Computed values

Calculations on an O atom (bonded to 3 Ga; to 1 In and 2 Ga without the defect; 2.89 Å from the defect) at interstitial H (charge -1; as H on metal; nearest metals In at 1.8 Å, Zn at 2.0 Å, Ga at 2.9 Å, Ga at 3.0 Å and Ga at 3.2 Å) in amorphous form of InGaZnO4 with r²SCAN (remark: such values missed their lab check; a learned potential made the glass; usually not the lowest form at this charge; includes a lasting rearrangement of the glass) yield a quadrupole coupling C_Q of ¹⁷O of 5.21 MHz and a field-gradient asymmetry η of 0.67.